Computed values

SrAgZn2Sn (Imm2)
functional: r2SCAN
Sr 4d PDOS at E_F (states/eV/Sr atom): 0.56
Ag 4d PDOS at E_F (states/eV/Ag atom): 0.048
Zn 3d PDOS at E_F (states/eV/Zn atom): 0.007
Sn 5s PDOS at E_F (states/eV/Sn atom): 0.036
Sn 5p PDOS at E_F (states/eV/Sn atom): 0.47

RuSe3Y4 (Cmmm, #65)
functional: r2SCAN
Y 4d PDOS at E_F (states/eV/Y atom): 0.73
Ru 4d PDOS at E_F (states/eV/Ru atom): 0.45
Se 4p PDOS at E_F (states/eV/Se atom): 0.072

Ni3Cu2Ge (Cmmm)
functional: r2SCAN
Ni 3d PDOS at E_F (states/eV/Ni atom): 0.44
Cu 3d PDOS at E_F (states/eV/Cu atom): 0.13
Ge 4s PDOS at E_F (states/eV/Ge atom): 0.066
Ge 4p PDOS at E_F (states/eV/Ge atom): 0.24

SbTm3 (P42/n, #86)
functional: r2SCAN+rVV10
Tm 5d PDOS at E_F (states/eV/Tm atom): 0.89
Sb 5s PDOS at E_F (states/eV/Sb atom): 0.013
Sb 5p PDOS at E_F (states/eV/Sb atom): 0.11

Y5Si3 (I4/mcm)
functional: r2SCAN
Y 4d PDOS at E_F (states/eV/Y atom): 0.87
Si 3p PDOS at E_F (states/eV/Si atom): 0.11

AlCTa2 MAX phase (P63/mmc, #194)
functional: r2SCAN
Ta 5d PDOS at E_F (states/eV/Ta atom): 0.53
Al 3p PDOS at E_F (states/eV/Al atom): 0.080
C 2p PDOS at E_F (states/eV/C atom): 0.066

Co4LaSn6 (I-42m, #121)
functional: r2SCAN
La 5d PDOS at E_F (states/eV/La atom): 0.36
La 4f PDOS at E_F (states/eV/La atom): 0.069
Co 3d PDOS at E_F (states/eV/Co atom): 0.81
Sn 5s PDOS at E_F (states/eV/Sn atom): 0.034
Sn 5p PDOS at E_F (states/eV/Sn atom): 0.20

Ag2La8Rh (C2/m, #12)
functional: r2SCAN
La 5d PDOS at E_F (states/eV/La atom): 0.97
La 4f PDOS at E_F (states/eV/La atom): 0.11
Rh 4d PDOS at E_F (states/eV/Rh atom): 0.34
Ag 4d PDOS at E_F (states/eV/Ag atom): 0.049

Ag4Cu (I4/mmm, #139)
functional: r2SCAN
Cu 3d PDOS at E_F (states/eV/Cu atom): 0.081
Ag 4d PDOS at E_F (states/eV/Ag atom): 0.040

Cu4NiPd3 (P4/mmm, #123)
functional: r2SCAN
Ni 3d PDOS at E_F (states/eV/Ni atom): 1.63
Pd 4d PDOS at E_F (states/eV/Pd atom): 0.29
Cu 3d PDOS at E_F (states/eV/Cu atom): 0.20

Bi3LaSn2 (Pmc21, #26)
functional: r2SCAN+rVV10
La 5d PDOS at E_F (states/eV/La atom): 0.19
La 4f PDOS at E_F (states/eV/La atom): 0.053
Sn 5s PDOS at E_F (states/eV/Sn atom): 0.054
Sn 5p PDOS at E_F (states/eV/Sn atom): 0.11
Bi 6s PDOS at E_F (states/eV/Bi atom): 0.011
Bi 6p PDOS at E_F (states/eV/Bi atom): 0.24

In2La5Rh (Pbam, #55)
functional: r2SCAN
La 5d PDOS at E_F (states/eV/La atom): 0.97
La 4f PDOS at E_F (states/eV/La atom): 0.099
Rh 4d PDOS at E_F (states/eV/Rh atom): 0.18
In 5s PDOS at E_F (states/eV/In atom): 0.014
In 5p PDOS at E_F (states/eV/In atom): 0.65

AlC2PZr4 (P-6m2, #187)
functional: r2SCAN
Zr 4d PDOS at E_F (states/eV/Zr atom): 0.61
Al 3p PDOS at E_F (states/eV/Al atom): 0.21
C 2p PDOS at E_F (states/eV/C atom): 0.070
P 3p PDOS at E_F (states/eV/P atom): 0.21

Sc2Ti3Ge4 (P21/c)
functional: r2SCAN
Sc 3d PDOS at E_F (states/eV/Sc atom): 0.73
Ti 3d PDOS at E_F (states/eV/Ti atom): 1.18
Ge 4s PDOS at E_F (states/eV/Ge atom): 0.007
Ge 4p PDOS at E_F (states/eV/Ge atom): 0.10

ScHf3 (P63/mmc)
functional: r2SCAN
Sc 3d PDOS at E_F (states/eV/Sc atom): 0.47
Hf 5d PDOS at E_F (states/eV/Hf atom): 0.57

Hf3PtAl3Ge2 (P-62m)
functional: r2SCAN
Hf 5d PDOS at E_F (states/eV/Hf atom): 1.11
Pt 5d PDOS at E_F (states/eV/Pt atom): 0.38
Al 3p PDOS at E_F (states/eV/Al atom): 0.20
Ge 4s PDOS at E_F (states/eV/Ge atom): 0.012
Ge 4p PDOS at E_F (states/eV/Ge atom): 0.13